First-principles data

## hafnium tin telluride HfSnTe4 (No. 10)
rSCAN results
calculated band gap Eg: 0.0 eV

## α-aluminium phosphate, +3.6% [1-100]/[11-20] shear strain
optB88-vdW results
me*: 0.54 m_0

## HfSi3O8 (No. 160)
WC results
remark: doubtful: it includes the strain energy of another functional's geometry
formation enthalpy: -2.8 eV/atom

## lithium chloride (No. 216)
rev-vdW-DF2 results
total-energy difference E − E_I4/mmm: -61.56 meV/atom

## SnSSe, nanosheet
PBE results
average two-dimensional elastic modulus E2D: 60.42 N/m

## enargite-type copper thiophosphate, +4.5% [100]/[001] shear strain
PET-MAD-S 1.6+D3(BJ) (machine-learned potential) results
total energy per atom referenced to zero strain: 3.343 meV/atom
τ: 1.408 GPa

## K2RuCl3Br3 (No. 160), ε_biax = +3% in the (0001) plane
PBE results
N(E) within ~0.2 eV of EF: 0.666 states/eV per atom
spin polarization near the Fermi level: -99.99 %
maximum site-projected spin moment: 1.429 μ_B
total energy per atom referenced to zero strain: 2.769 meV/atom
average in-plane normal stress (+ tensile, − compressive): 0.507 GPa

## ordered WS1.75Se0.25 (No. 156), ε_biax = -0.5% in the (0001) plane
optB88-vdW results
calculated band gap Eg: 0.8 eV

## yttrium scandium aluminum nitride YScAl2N4 (No. 12)
r2SCAN results
calculated band gap Eg: 1.2 eV

## BaZnAsF (P4/nmm)
r2SCAN results
calculated band gap Eg: 0.6 eV

## Hg2Zn4Se3Te3 (No. 156), +6.75% [11-20]/[0001] shear strain
Stillinger-Weber (force field) results
remark: without LO-TO splitting
maximum zone-center phonon frequency (no LO-TO splitting): 313 cm-1

## indium gallium aluminum nitride In2GaAl3N6 (No. 8)
PET-OMat-S (machine-learned potential) results
Voigt–Reuss–Hill shear modulus: 90.56 GPa
E_VRH: 228.4 GPa
νH: 0.261
hardness (Vickers, empirical estimate): 13.67 GPa
polycrystalline longitudinal sound velocity: 7.367 km s⁻¹
shear sound speed (polycrystalline): 4.188 km s⁻¹

## CaAg (Cmcm)
PBE+D3(BJ) results
calculated band gap Eg: 0.0 eV

## YTe (P-6m2), +1.5% biaxial strain in the (0001) plane
PBE results
lattice strain perpendicular to the (0001) planes: -0.948 %

## manganese disilicide (No. 140)
PBE results
volume: 13 Å³ per atom

## cesium auride (No. 221), -2.25% uniaxial strain parallel to [111]
r2SCAN results
hole effective mass mh* harmonically averaged over directions: 0.133 m_0

## barium tantalum oxide BaTaO3 (No. 221)
PBE results
N(E) within ~0.2 eV of EF: 0.229 states/eV per atom
Voigt–Reuss–Hill shear modulus: 94.16 GPa
E_VRH: 240.2 GPa
single-crystal elastic constant C11: 333.3 GPa
single-crystal elastic constant C12: 100.4 GPa
single-crystal elastic constant C44: 81.67 GPa

## La2Y2N3F3 (No. 6)
SevenNet-0 (machine-learned potential) results
remark: without LO-TO splitting
maximum zone-center phonon frequency (no LO-TO splitting): 580 cm-1

## lead germanide PbGe9 (No. 160)
GFN1-xTB (tight binding) results
volume: 26 Å³ per atom

## ordered Hf0.5Zr0.5S2 (No. 164)
GW (G0W0 from PBE) results
calculated band gap Eg: 1.6 eV

## HfZrTi2O8 (P-4m2), -2.4% biaxial strain in the (110) plane, other dimensions held
AM05 results
total energy per atom referenced to zero strain: 18.18 meV/atom
average in-plane normal stress (+ tensile, − compressive): -10.06 GPa

## ordered CdS0.5Se0.5 (No. 166)
r2SCAN results
calculated smallest direct gap: 0.344 eV

## InSbSe2Te (No. 160)
PBE+D3(BJ) results
lattice parameter a: 4.111 Å
c: 28.09 Å
mass density: 6.327 g/cm³
avg. NN distance rNN: 2.822 Å

## vanadium(III) oxybromide, nanosheet, uniaxial ε = +1% along the shortest lattice translation
PBEsol results
calculated band gap Eg: 0.0 eV